Formula & Case & Functional & Remark & Mixing energy relative to isostructural MgSn3O4 and MgGe3O4 sheets [meV atom⁻¹] \\
\hline
MgSn2GeO4 & two-dimensional crystal & DFT (LDA) & doubtful: the cell and its end members may not have kept one structure & 3.971 \\